Simulation summary

| formula | symmetry | case | method | remark | result |
|---|---|---|---|---|---|
| Mg2Cd2Hg4Te3Se5 | No. 107 | - | PET-OMat-S (machine-learned potential) | - | Debye temperature from elastic constants 185.8 K |
| CsRbSn2Bi2 | Cm | - | PET-OMat-S+D3(BJ) (machine-learned potential) | - | formation energy -0.27 eV per atom |
| HfPtAl | No. 190 | substitutional zirconium on the hafnium site (ZrHf), 1 out of 12 | PBEsol | - | DOS near EF (about ±0.4 eV) 0.415 states/eV per atom |
| TiMnO4 | No. 13 | (001) face, slab thickness = 9.7 Å | HSE06 | not the ground state | mean NN distance 1.822 angstrom; separation of the film's two opposite outermost atomic planes 8.849 angstrom; minimum distance between any two atoms 1.780 angstrom |
| FePdSb4 | No. 14 | (010) face, slab thickness = 12.7 Å | r²SCAN | - | work function 4.33 eV |
| NiAs-type ScTe | P63/mmc | Sn substituting for Sc, 1 in 24 | PBEsol | - | DOS near EF (about ±0.4 eV) 0.770 states/eV per atom |
| β-MoGe2 | No. 139 | substitutional lanthanum on the molybdenum site (LaMo), 1 out of 9 | BEEF-vdW | - | ΔE_sub 1.92 eV |
| Mg14YSc | No. 123 | neutral hydrogen interstitial (H_i), 64 atoms per supercell | EV93 | - | DOS near EF (about ±0.4 eV) 0.507 states/eV per atom |
| Na4UO5 | I4/m | Nb substituting for U, 1 in 4 | HSE06 | doubtful: it includes the strain energy of another functional's geometry | ΔE_sub 5.62 eV |
| ZrTiTe3 | No. 2 | - | r²SCAN | - | unit cell dimension a 3.966 angstrom; b-axis lattice constant 7.194 angstrom; length of lattice vector c 9.903 angstrom |
| TaRhCoZn | I-4m2 | (100) surface, 4.0 Å film | HSE06 | - | calculated bandgap energy 0.00 eV |
| Sr2Pd4PSb3 | No. 115 | - | PBEsol | - | DOS near EF (about ±0.4 eV) 0.478 states/eV per atom |
| HfTi2Mn8Zn | No. 156 | substitutional tungsten on the manganese site (WMn) (next to 3 Hf, 6 Mn and 3 Ti), 12.5% W doping | r²SCAN | - | DOS near EF (about ±0.4 eV) 0.999 states/eV per atom |
| In2AlSb3 | No. 59 | (010) face, slab thickness = 11.7 Å | WC | - | calculated bandgap energy 0.00 eV |
| IrSiTe | No. 14 | (001) face, slab thickness = 11.6 Å | LAK | - | calculated bandgap energy 0.00 eV |
| Ti2RhSi2 | No. 127 | substitutional arsenic on the silicon site (AsSi), 1 out of 12 | PBEsol | - | ΔE_sub 0.37 eV |